RPBE-D3//r²SCAN+rVV10 predicts that H2 on mono-H-terminated Si(100)-(2×1), both dimer atoms carrying one H each (molecularly adsorbed at 0.85 per nm²) (remark: not checked against measurements) has an adsorption energy (negative if bound) of -0.06 eV.
ωB97M-V//r²SCAN+rVV10 gives BBr3 on the (101) face of low-cristobalite SiO2 bearing 4.9 single silanol groups per nm² (molecularly adsorbed at 0.61 per nm²) (remark: the same calculation in r2SCAN+rVV10 missed its lab check) an adsorption energy (negative if bound) of -0.86 eV.